Computed values

Crystal & Space group & Theory & Formation energy per atom [eV/atom] \\
\hline
RbRuF6 & R-3m & DFT (r2SCAN) & -2.39 \\
Hf2TiN2 & R-3m & optB86b-vdW & -1.60 \\
monoclinic PbZn$_3$TeSe$_3$ & Pm & PET-MAD-S 1.6 (machine-learned potential) & -0.64 \\
hexagonal TiZrSnC & P-6m2 & BEEF-vdW & -0.74 \\
monoclinic Hg$_2$SeS & C2/m & hybrid DFT (HSE06) & -0.16 \\
chalcopyrite LiGaSe$_2$ & - & DFT (LDA) & -0.89 \\
hexagonal YHf$_2$B$_6$ & P6/mmm & mBEEF & -0.84 \\
NaAlH2 & Cmcm & DFT (r2SCAN) & -0.16 \\